DFT results

When CaSc2FeO6 (R-3) is calculated with SCAN, the magnetic moment is 0.2 μB/atom.
When InPu2Ge (#123) is calculated with HSE (remark: not the ground state; doubtful: it relaxed to a cell whose proportions differ from the given one's by over 8%), the magnetic moment is 0.0 μB/atom.
When ZnIrCrTi (#216) (-3% uniaxial strain along [001], other dimensions held) is calculated with GGA-PBEsol, the magnetic moment is 0.7 μB/atom.
When AgCo4 (I4/m) (-1.5% biaxial strain in the (001) plane) is calculated with r²SCAN, the magnetic moment is 1.5 μB/atom.
When NiPtMoMn (#47) (on the lattice of VMoPtNi) is calculated with GGA-PBEsol (remark: doubtful), the magnetic moment is 0.3 μB/atom.
We ran r²SCAN on Fe4USi4 (#87) (+2.4% biaxial strain in the (001) plane) (remark: not the ground state) and found that its magnetic moment is 1.2 μB/atom.
We ran LAK on TiTaHf2O8 (#21) and found that its magnetic moment is 0.1 μB/atom.
We ran HSE on Cu3BaO4 (#65) (-0.75% uniaxial strain along [100]) (remark: doubtful) and found that its magnetic moment is 0.1 μB/atom.
When Ir7Cr (#225) is calculated with GGA-PBEsol, the magnetic moment is 0.2 μB/atom.
When Pt3Co3Mo4 (#156) is calculated with N12, the magnetic moment is 0.4 μB/atom.
When CoCu (Amm2) is calculated with GGA-PBEsol, the magnetic moment is 0.8 μB/atom.
When NpBr3 (#176) (+1.6% biaxial strain in the (0001) plane) is calculated with r²SCAN-L, the magnetic moment is 1.0 μB/atom.
We ran GGA-PBEsol on Pt6CrMo (#123) (+1% biaxial strain in the (100) plane) and found that its magnetic moment is 0.5 μB/atom.
When CrPd2Te4 (#12) (spins 90° spiral) is calculated with LDA (remark: doubtful), the magnetic moment is 0.0 μB/atom.
We ran MVS on SnGaIr2Fe4 (#115) and found that its magnetic moment is 1.5 μB/atom.
When ordered MnGaAl0.5In0.5 (#8) is calculated with r²SCAN, the magnetic moment is 0.8 μB/atom.